Computed values

LDA+SOC predicts that Zr2Si (dizirconium silicide) [I4/mcm] (remark: doubtful: it includes the strain energy of another functional's geometry) has a formation energy from the elements of -0.84 eV per atom. Measurements on Zr2Si (I4/mcm) find a formation enthalpy of -210 kJ/mol (298 K).